{"formula": "the gas-phase dissociative ionization e⁻ + La(iPr-fmd)2 → La(iPr-fmd)⁺ (rearranged) + iPr-fmd + 2 e⁻", "case": "iPr-fmd: N,N'-diisopropylformamidinato", "xc": "B2GP-PLYP-D3(BJ)//ωB97X-D3(BJ)", "remark": "not checked against measurements", "thermochemical threshold E_th(0 K) [eV]": 9.45}
{"formula": "gaseous B(OH)2", "case": "name: dihydroxoboron", "xc": "ωB97M-V//ωB97X-D3(BJ)", "boron 2s content of the orbital vacated by vertical electron removal [%]": 38, "boron 2p content of the orbital vacated by vertical electron removal [%]": 30, "oxygen 2p content of the orbital vacated by vertical electron removal [%]": 22, "proportion of the orbital vacated on vertical ionisation lying outside the occupied shells of the free atoms [%]": 10, "RMS radius of the orbital vacated by vertical ionization [Å]": 1.4}
{"formula": "clean Ru(0001) surface", "case": "Cl atom (in Cl2Si; bonded to Si, and to Ru of the surface) of reacted SiH2Cl2 (split into Cl2Si (on Ru) and 2 × H (on Ru)), adsorbed at an areal density of 0.99/nm²", "xc": "r2SCAN ΔSCF on r2SCAN+rVV10 geometries", "remark": "its lab check passed, but had no case like this; other products may be lower", "binding energy of the Cl 2p3/2 photoemission line (zero at the Fermi level, calibrated using one measured line) [eV]": 198.86}
{"formula": "amorphous In-Ga-Zn oxide (In:Ga:Zn = 5:1:3)", "case": "Ga atom (bonded to 4 O; 3.22 Å from the defect) at interstitial H (charge -1; as a hydroxyl; nearest metals Ga at 2.4 Å, Ga at 2.6 Å, Zn at 2.6 Å, In at 2.7 Å and In at 2.8 Å)", "xc": "LAK on r2SCAN geometries", "remark": "such values missed their lab check; a learned potential made the glass; it may ionize in a larger cell; metals trap two of the electrons, and in HSE06 such forms are almost never as stable as charge +1; includes a lasting rearrangement of the glass; the sign means little, as η is near 1", "⁷¹Ga quadrupole coupling constant (C_Q) [MHz]": -13.7}
{"formula": "InGaZnO4 (amorphous, low density, 4.75 g/cm³)", "case": "Ga atom (neighbours O at 1.77, 1.82, 1.85 and 1.88 Å; nearest metal In at 3.03 Å), non-defective cell, melt-quench realization 7", "xc": "r2SCAN ΔSCF", "remark": "not checked against measurements; a learned potential made the glass", "Ga 2p core-level shift (CLS) from the mean Ga binding energy in the pristine film [eV]": -0.65}
{"formula": "amorphous In-Ga-Zn oxide (In:Ga:Zn = 4:1:1)", "case": "O atom (bonded to 4 In; 3.60 Å from the defect) at an O vacancy (charge +2; the missing O was bonded to 2 In and 1 Ga; nearest metals In at 2.1 Å, In at 2.2 Å, Ga at 2.2 Å, In at 3.2 Å and In at 3.9 Å)", "xc": "HSE06 on r2SCAN geometries", "remark": "such values missed their lab check; a learned potential made the glass", "¹⁷O quadrupolar coupling constant C_Q [MHz]": -2.19}
{"formula": "alpha-quartz silicon(IV) oxide", "case": "C-C pair (C_Si–C_Si), charge +1, spin 1/2, about C1 symmetry, nucleus: O with 2 Si at 1.61 Å, 2.61 Å from the atom with the most spin", "xc": "PBEsol on HSE06 geometries", "isotropic hyperfine interaction with the oxygen-17 nucleus [MHz]": 0.78, "¹⁷O anisotropic HFCC A_aniso (A∥ = A_iso + 2A_aniso) [MHz]": -11.7, "¹⁷O quadrupole coupling constant [MHz]": -4.81, "Voronoi atomic spin population ρ [electrons]": 0.067}
{"formula": "transition state of the gas-phase abstraction Ir(EtCp)(chd) + CH3 → Ir(cyclo[CH2CHCHCHCHCH])(EtCp) + CH4", "case": "doublet path; chd: 1,3-cyclohexadiene", "xc": "ωB97X-D3(BJ)", "abs(ν_imag) [cm^-1]": 1630, "sum of Hirshfeld charges on the atoms of the first reactant [e]": 0.04, "summed atomic spin populations Σρ_spin of the reactant 1 fragment": 0.47}
{"formula": "SiH4(ads) on Mo(110)", "xc": "detailed balance with unit sticking on RPBE//rev-vdW-DF2", "remark": "the same calculation in rev-vdW-DF2 missed its lab check on binding energies; some starts fell apart, so it may be short-lived", "log10 of the thermal desorption rate constant k_des in s⁻¹ at 200 °C": -3.6, "log10 of the thermal desorption rate constant k_des in s⁻¹ at 300 °C": -0.2, "log10 of the thermal desorption rate constant k_des in s⁻¹ at 400 °C": 2.1}
{"formula": "carbon", "sg": "Fd-3m", "case": "full 60° dislocation, Burgers vector 1/2⟨110⟩, line along ⟨110⟩, glide plane (111), core structure: glide set, with a 5/7 ring and its core atoms paired along the line, dipole array with cores 12 Å apart", "xc": "HSE06 on r2SCAN geometries", "remark": "not checked against measurements", "E/L (core + elastic) [eV/Å]": 3.812}
{"formula": "a-In-Ga-O (cation ratio In:Ga = 3:1)", "case": "O atom (bonded to 2 In and 1 Ga at 1.90 to 2.17 Å), non-defective cell, melt-quench realization 4", "xc": "r²SCAN", "remark": "such values missed their lab check; a learned potential made the glass", "¹⁷O quadrupolar coupling constant C_Q [MHz]": 6.30, "asymmetry η_Q of the quadrupole coupling tensor": 0.37}
{"formula": "wurtzite AlN with Gd on 25% of the cation sites", "case": "stress-free, one quasi-random Al36Gd12N48 cell, lowest unconstrained path found for polarization reversal in 48 formula units", "xc": "LDA", "remark": "not checked against measurements", "energy barrier to polarisation reversal, ΔE_b [meV per formula unit]": 62.6}
{"formula": "rock-salt magnesium monoxide", "case": "O self-interstitial (O_i), energetically preferred configuration in each charge state", "xc": "HSE", "remark": "the supercell may bias an open shell's anisotropy; not checked against measurements", "defect level E(+1/0) − E_v, hydrostatic strain with ΔV/V₀ = -1.5% [eV]": 0.576, "defect level E(+1/0) − E_v, hydrostatic strain with ΔV/V₀ = +1.5% [eV]": 0.565, "ε(+1/0) − E_VBM at -2% (001) biaxial strain, lowest-energy orientation [eV]": 0.546, "ε(+1/0) − E_VBM at +2% (001) biaxial strain, lowest-energy orientation [eV]": 0.581, "(+1/0) charge transition level above the VBM at -1% strain under uniaxial stress along [110], most favorable defect orientation [eV]": 0.534, "(+1/0) charge transition level above the VBM at +1% strain under uniaxial stress along [110], most favorable defect orientation [eV]": 0.514}
{"formula": "gas-phase dissociative ionization e⁻ + HfCl2(NEtMe) → HfCl(NEtMe) + Cl⁺ + 2 e⁻", "xc": "r2SCAN-D4//ωB97X-D3(BJ)", "remark": "not checked against measurements; the spin-orbit correction may lower a closed shell slightly too much", "thermochemical threshold E_th(0 K) [eV]": 18.47}
{"formula": "gas-phase reaction CH3C(CH3)O → CH3CO + CH3", "xc": "r2SCAN+rVV10//PBE0-D3(BJ)", "reaction enthalpy at 298 K [kJ/mol]": 327.6}
{"formula": "α-gallium mononitride", "case": "N self-interstitial (N_i), charge -1, atom: Ga with 4 N at 1.82 to 1.96 Å, 2.8 Å from the defect", "xc": "r2SCAN ΔSCF", "remark": "such values missed their lab check, which had only other elements", "ΔE_B(Ga 2p) relative to the perfect crystal [eV]": -0.92, "initial-state component of the gallium 2p XPS chemical shift, referenced to the defect-free host [eV]": -0.85, "final-state relaxation contribution to the Ga 2p BE shift from the perfect-lattice value [eV]": -0.07}
{"formula": "β-phase ZrF4(100) with a single added ZrF4 unit", "case": "reaction Zr* + 4 F* + C2H6(g) → ZrF3(C2H5)(g) + HF(g) at the added Zr atom (originally bonded to 6 F), 1.54 nm² supercell", "xc": "HSE06-D3(BJ)//r2SCAN+rVV10", "remark": "r2SCAN+rVV10 missed its lab check on which materials etch", "overall reaction energy per removed atom [eV]": 3.96}
{"formula": "the gas-phase reaction MoO2Br2 + Si(OCH3)(OSiH3)3 → MoO2(OSi(OSiH3)3)Br + CH3Br", "case": "second reactant: a molecular model of a methoxy group; surface modeled: silica", "xc": "PBE0-D3(BJ)//ωB97X-D3(BJ)", "remark": "not checked against measurements", "ΔH‡(298 K) relative to separated reactants on the singlet surface [kJ/mol]": 187.8}
{"formula": "the reaction HI* → H* + I* on Co(0001)", "xc": "r2SCAN+rVV10//rev-vdW-DF2", "remark": "the same calculation in rev-vdW-DF2 missed its lab check; no saddle was found on the path", "forward barrier on the proposed reaction coordinate, measured from the adsorbed reactant [eV]": 0.11, "highest energy on the proposed pathway, relative to the vapor-phase reactant [eV]": -0.59}
{"formula": "H-Si(110) surface with each top Si atom singly terminated", "case": "etch step (*Si)(*SiH)SiF2 + HF(g) + H2O(g) → (*Si)SiF3 + *SiH2 + H2O(g) (HF breaking the Si-Si chain bond, with H2O as the proton's relay; once the site has reacted with 1 HF), cell area 1.25 nm²", "xc": "transition-state theory on HSE06-D3(BJ)//r2SCAN+rVV10 with a ωB97M-V cluster correction", "remark": "r2SCAN+rVV10 missed its lab check on barriers; a lower path may exist", "common logarithm of the rate coefficient in s⁻¹ for crossing the barrier from the adsorbed state at 25 °C": -13.6, "common logarithm of the rate coefficient in s⁻¹ for crossing the barrier from the adsorbed state at 250 °C": -3.2, "common logarithm of the rate coefficient in s⁻¹ for crossing the barrier from the adsorbed state at 600 °C": 2.4}
{"formula": "amorphous Al2O3 with 7.2 OH/nm²", "case": "reaction O-H* + Hf(MeCp)2Me(OMe) → O-Hf(MeCp)2(OMe)* + CH4 (Hf(MeCp)2Me(OMe) = methoxo(methyl)bis(methylcyclopentadienyl)hafnium), at a gas pressure of 10 Pa, in a 2.22 nm² simulation cell", "xc": "transition-state theory on HSE06-D3(BJ)//r2SCAN+rVV10", "remark": "r2SCAN+rVV10 missed its lab check on sticking probabilities; includes a rearrangement of the surface; one patch of a glass that a learned potential made; the slab has a lower form", "Arrhenius activation energy at 250 °C, relative to the adsorbed state [eV]": 0.60, "log10 of the rate constant from the adsorbed state in s⁻¹ at 250 °C": 7.5}
{"formula": "GeO2/Ge(111) interface", "case": "model's 2 Ge atoms bonded to three Ge and one H in the Ge in a stack", "xc": "PBEsol on HSE06 geometries", "remark": "atoms' shifts narrowly missed their lab check; one small model of the interface", "mean initial-state Ge 2p core-level shift (CLS), referenced to the average BE inside the Ge [eV]": -0.25, "minimum initial-state Ge 2p core-level shift relative to the mean line inside the Ge [eV]": -0.30, "maximum initial-state contribution to the Ge 2p binding-energy shift relative to the average line in the Ge interior [eV]": -0.20}
{"formula": "clean W(110) surface", "case": "tetrakis(dimethylamido)zirconium adsorbed on a full inhibitor layer of acetylacetone (enol) (bound by Hacac → C5H7O2* + ½ H2; 2.7 per nm²), less one molecule per cell,, at a gas pressure of 10 Pa, in a 1.48 nm² simulation cell", "xc": "transition-state theory on r2SCAN+rVV10", "remark": "not checked against measurements; with estimated vibrations", "log10 θ_eq of the intact molecule at 250 °C, neglecting reactions": -10.4}
{"formula": "intermediate of the gas-phase ligand exchange Ni(CH2CHCH2)Cp + AlCl3 → NiCpCl + Al(CH2CHCH2)Cl2", "case": "on the singlet surface, new bonds made with the old ones still present", "xc": "PW6B95-D3(BJ)//ωB97X-D3(BJ)", "remark": "not checked against measurements; spin-contaminated", "enthalpy change from the free reactants at 298 K [kJ/mol]": -88.0}